First-principles data

crystal, theory, remark, log10 of the doping limit per cm³
"CdTe, doped with 10^17.4 cm⁻³ Ag, grown at 300 °C with anion share 0.8", HSE (33% exact exchange) defect energies in mass action, "in holes, at the solubility limit", 16.43
"WS2, doped with 10^19.8 cm⁻³ Ta, grown at 650 °C with anion share 0.3", our DFT code (r²SCAN), "in holes, at the solubility limit", 20.48
gallium-doped germanium grown at 900 °C with a dopant concentration of 10^18.9 cm⁻³, our DFT code (r²SCAN), "in holes, at the solubility limit", 20.94
"MoTe2 with 10^20.1 antimony dopant atoms per cubic centimetre, synthesized at 800 °C with the anion share set to 0", HSE06 defect energies with mass action, "in holes, at the solubility limit", 18.44
"SnSe, doped with 10^18.5 cm⁻³ Tl, grown at 360 °C with anion share 1", VASP (PBEsol with hybrid band edges), "in holes, at the solubility limit", 20.16
"niobium-doped WS2 containing 50 mol% WSe2, with a dopant concentration of 10^19.8 cm⁻³, grown at 600 °C and anion share 0.1", VASP (PBEsol with hybrid band edges), "in holes, at the solubility limit", 19.07
"WSe2 with 10^20.7 tantalum dopant atoms per cubic centimetre, synthesized at 400 °C with the anion share set to 0", our DFT code (r²SCAN), "in holes, at the solubility limit", 20.27
solid solution of 39% Ge in Si grown at 650 °C and containing 10^19.33 Ga dopant atoms per cm³, VASP (PBEsol with hybrid band edges), "in holes, at the solubility limit", 19.56